Formula	Method	Remark	Result
TiSi2 (010) (Fddd)/InGaZnO4 (11-20) interface	r²SCAN+rVV10	this method failed a lab check: work of separation	ideal work of separation (W_sep) 1.96 J/m2
KErS2 (0001)/MgTe2 (110) interface	r²SCAN+rVV10	-	ideal work of separation (W_sep) 0.25 J/m2; minimum distance across the interface d_min 3.32 angstrom; dipole-induced potential shift at the interface -1.83 eV
Al (110)/Gd2O3 (110) interface	r²SCAN+rVV10	this method failed a lab check: work of separation	ideal work of separation (W_sep) 1.67 J/m2
Fd-3m La2Sn2O7(100) on Fm-3m MnSe(100)	r²SCAN+rVV10	-	ideal work of separation (W_sep) 0.96 J/m2; minimum distance across the interface d_min 2.00 angstrom; dipole-induced potential shift at the interface 0.07 eV
Ti2GaN (0001)/ZnTiO3 (0001) interface	r²SCAN+rVV10	this method failed a lab check: work of separation	ideal work of separation (W_sep) 2.77 J/m2
cubic HfO2 (110)/Lu2O3 (110) interface	r²SCAN+rVV10	-	ideal work of separation (W_sep) 3.48 J/m2; minimum distance across the interface d_min 2.06 angstrom; dipole-induced potential shift at the interface 0.95 eV
Sb2Te (0001)/GeS (100) interface	r²SCAN+rVV10	this method failed a lab check: work of separation	ideal work of separation (W_sep) 0.34 J/m2
Pnma Ni2Si(001) on Cmc21 BaZnF4(010)	r²SCAN+rVV10	this method failed a lab check: work of separation	ideal work of separation (W_sep) 0.56 J/m2
NbC (100)/TaSi2 (10-10) interface	r²SCAN+rVV10	-	ideal work of separation (W_sep) 2.74 J/m2; minimum distance across the interface d_min 1.94 angstrom; work function difference (NbC minus TaSi2) -0.04 eV
Fd-3m Si(110) on F-43m CdTe(110)	r²SCAN+rVV10	-	ideal work of separation (W_sep) 1.32 J/m2; minimum distance across the interface d_min 2.48 angstrom; dipole-induced potential shift at the interface 0.81 eV
TaB (101)–NiAl (110) interface	r²SCAN+rVV10	-	separation work 3.57 J/m2; min(W_sep, 2γ_metal) 3.57 J/m2; contact angle θ 38 °; equilibrium interfacial distance d0 1.65 angstrom
AlGaAs2 (100) [zincblende (110)]/ZnSiAs2 (110) interface	r²SCAN+rVV10	-	ideal work of adhesion 1.86 J/m2; closest atomic contact across the interface 2.38 angstrom; dipole-induced energy shift at the interface -0.15 eV
SnO2 (100)–Mo (110) interface	r²SCAN+rVV10	the interface didn't stay intact; this method failed a lab check: a work of adhesion's change between two substrates	separation work 3.63 J/m2; min(W_sep, 2γ_metal) 3.63 J/m2; contact angle θ 86 °
Al-terminated Ti3AlC2 (0001)–CoAl (110) interface	r²SCAN+rVV10	-	separation work 3.56 J/m2; min(W_sep, 2γ_metal) 3.56 J/m2; contact angle θ 71 °; equilibrium interfacial distance d0 2.11 angstrom
BaSiF6 (11-20)/Y2GeO5 (10-1) interface	r²SCAN+rVV10	-	ideal work of separation (W_sep) 0.71 J/m2; minimum distance across the interface d_min 2.35 angstrom; dipole-induced potential shift at the interface -0.41 eV
PdCoO2 (0001)/hexagonal BN (0001) interface	r²SCAN+rVV10	this method failed a lab check: work of separation	ideal work of separation (W_sep) 1.22 J/m2
TiO2-terminated SrTiO3 (001)–Pb (111) interface	r²SCAN+rVV10	this method failed a lab check: a work of adhesion's change between two substrates	separation work 0.58 J/m2; min(W_sep, 2γ_metal) 0.58 J/m2; contact angle θ 76 °
I4/mmm Ba2ZrO4(001) on F-43m TaRuSb(110)	r²SCAN+rVV10	-	ideal work of separation (W_sep) 1.54 J/m2; minimum distance across the interface d_min 1.87 angstrom; dipole-induced potential shift at the interface -4.27 eV
Co2B (101)/Sb2Se3 (100) interface	r²SCAN+rVV10	this method failed a lab check: work of separation	ideal work of separation (W_sep) 1.95 J/m2
P6/mmm ThNi2(10-10) on Pbcn FeAl3Si2(110)	r²SCAN+rVV10	-	ideal work of separation (W_sep) 4.39 J/m2; minimum distance across the interface d_min 2.15 angstrom; work function difference (ThNi2 minus FeAl3Si2) 0.07 eV
NiGe (111)–Sb (0001) interface	r²SCAN+rVV10	-	separation work 0.88 J/m2; contact angle θ 0 °; equilibrium interfacial distance d0 2.01 angstrom
β-gallia-structured Ga2O3 (010)–CuPd (110) interface	r²SCAN+rVV10	this method failed a lab check: a work of adhesion's change between two substrates	separation work 1.93 J/m2; min(W_sep, 2γ_metal) 1.93 J/m2; contact angle θ 91 °
ZrRh3 (111)/V2AlC (0001) interface	r²SCAN+rVV10	-	ideal work of separation (W_sep) 5.81 J/m2; minimum distance across the interface d_min 2.61 angstrom; work function difference (ZrRh3 minus V2AlC) -0.48 eV
BaMg2As2 (0001)/HfGeTe4 (010) interface	r²SCAN+rVV10	-	ideal work of separation (W_sep) 0.26 J/m2; minimum distance across the interface d_min 2.89 angstrom; dipole-induced potential shift at the interface -0.09 eV